{"formula": "amorphous Al2O3 film surface with an areal OH density of 7.2/nm²", "case": "reaction [C4H11O3Si]* + Mo(CO)6 → [C4H11O3Si]Mo(CO)5* + CO at a full inhibitor layer of butyltrihydroxysilane (bound by Si(nBu)(OH)3 + OH* → SiC4H11O3* + H2O; 3.6 per nm²), less one molecule per cell,, 1.11 nm² periodic slab model", "xc": "r²SCAN+rVV10", "remark": "not checked against measurements; one patch of a glass that a learned potential made; the reference layer relaxed to a lower form; the slab has a lower form", "ΔETS (vs. separated reactants) [eV]": 0.68, "activation barrier from the adsorbed state [eV]": 1.40, "ΔE_rxn (separated reactants → adsorbed products) [eV]": 0.16, "energy of the separated products relative to the separated reactants [eV]": 0.34}
{"formula": "amorphous SiO2 with 4.1 OH per nm²", "case": "MoO2Br2 adsorbed on a full inhibitor layer of (dimethylamino)trimethylsilane (bound by SiMe3(NMe2) + H* → SiC3H9* + C2H7N; 2.8 per nm²), less one molecule per cell,, 1.45 nm² cell", "xc": "optB88-vdW//r²SCAN+rVV10", "remark": "not checked against measurements; one patch of a glass that a learned potential made; the slab has a lower form", "energy change on adsorption of the intact molecule (negative if bound) [eV]": -0.69}
{"formula": "a 3-atom Ti cluster on Ru(0001), with a quarter layer of O in hcp hollows (2×2)", "case": "lowest form found, including any reaction with the surface", "xc": "r²SCAN+rVV10", "remark": "this method missed its lab check; it reacts with the surface, and a lower structure may well be missing; the slab's magnetism may be an artefact", "per-atom dissociation energy of the supported cluster into isolated adatoms [eV]": 1.31, "energy per atom relative to the bulk metal [eV]": -2.73, "Eb = (E_slab + n E_atom − E_cluster/slab)/n [eV]": 7.61}
{"formula": "CNH* → NH* + C* on Cu(111)", "xc": "harmonic transition-state theory on optB88-vdW//rev-vdW-DF2", "remark": "the same calculation in rev-vdW-DF2 missed its lab check on barriers", "log10(kf/s⁻¹) at 200 °C": -17.2, "log10(kf/s⁻¹) at 300 °C": -12.3, "log10(kf/s⁻¹) at 400 °C": -8.8, "log10 of the reverse reaction rate per site in s⁻¹ at unit coverages and 300 °C": 6.6}
{"formula": "isolated N⁰–Sr⁰ atom pair", "case": "lowest-energy state found, with respect to the isolated atoms", "xc": "scalar-relativistic CCSD(T)", "remark": "not checked against measurements", "interaction energy at a separation of 0.15 Å [eV]": 8888.6, "interaction energy at a separation of 0.2 Å [eV]": 5171.5, "interaction energy at a separation of 0.25 Å [eV]": 3353.4, "interaction energy at a separation of 0.3 Å [eV]": 2235.5, "interaction energy at a separation of 0.35 Å [eV]": 1529.5, "interaction energy at a separation of 0.4 Å [eV]": 1077.8}
{"formula": "interstitial H in a-InGaZnO4 at a reduced density of 5.53 g/cm³", "case": "mean over 3 sites with 3 In around the hydroxyl's O", "xc": "HSE06", "remark": "a learned potential made the glass; not checked against measurements", "Em,min for one proton hop to another O, q = +1 [eV]": 0.64}
{"formula": "gas-phase dissociative ionization e⁻ + SiMe2(OiPr) → SiMe2⁺ + OiPr + 2 e⁻", "xc": "PBE0-D3(BJ)//ωB97X-D3(BJ)", "remark": "not checked against measurements", "thermodynamic energy threshold E_thr at 0 K [eV]": 11.40}
{"formula": "α-germanium selenide", "sg": "#62", "case": "point defect Cu_i", "xc": "HSE06", "minimum Cu–Ge interatomic distance in charge state +1 [angstrom]": 2.34, "minimum Cu–Ge interatomic distance in charge state -1 [angstrom]": 2.36}
{"formula": "borophosphosilicate glass with a 3:2:14 molar ratio of boron to phosphorus to silicon (model composition Si28B6P4O75)", "case": "reaction Si-O + NH3 → Si-NH2 + H-O of one molecule with one Si-O bond, for one representative 1.64 Å Si–O bond, attacked Si coordinated by 4 O, leaving O by 2 Si, Si–O–Si angle 128°", "xc": "r²SCAN on r²SCAN+rVV10 geometries", "remark": "not checked against measurements; the glass is a bond-switching model; other bonds change too", "initial-state energy (molecule next to the bond) referenced to the free gas and the bare glass [eV]": -0.72}
{"formula": "V_O defect in the interface region of a-SiO2 on a-InGaZnO4", "case": "5.9 Å into the amorphous SiO2 from interface 2, total charge 0, reaction: Si-Si + a free H atom → Si• + H-Si, or a bridge of H", "xc": "r²SCAN+rVV10", "remark": "one path at one site in one model; not checked against measurements", "energy of the transition state relative to the neutral site alone and a free H atom [eV]": -0.15}
{"formula": "bare Ir(111)", "case": "surface Ir atom (bonded to 9 Ir, and to N of the adsorbate; 0.2 Å above the adsorbate-free surface's top heavy atom) beside intact adsorbed SiMe3(NMe2), coverage 0.98 per nm²", "xc": "r²SCAN ΔSCF on r²SCAN+rVV10 geometries", "remark": "its lab check passed, but had no case like this", "Ir 4f7/2 core-level binding energy relative to EF (calibrated against one experimental peak) [eV]": 60.55, "Ir 4f7/2 CLS relative to the substrate component [eV]": -0.26, "initial-state term of ΔEB(Ir 4f7/2) relative to the substrate line [eV]": -0.31, "screening component of the substrate-referenced iridium 4f7/2 binding-energy shift [eV]": 0.05}
{"formula": "4H-SiC(000-1) with H on all other sites", "case": "reaction C2H5* → H* + C2H4(g) (β-hydride elimination; the group's β H atom goes to the C atom that bore the alkyl) at two neighbouring top atoms (C-C2H5 and C-H), 0.98 nm² simulation cell", "xc": "transition-state theory on r²SCAN+rVV10", "remark": "not checked against measurements; a lower path may exist", "log10 of the rate constant in s⁻¹ at 1100 °C": 0.7, "log10 of the rate constant in s⁻¹ at 1350 °C": 2.9, "log10 of the rate constant in s⁻¹ at 1600 °C": 4.6}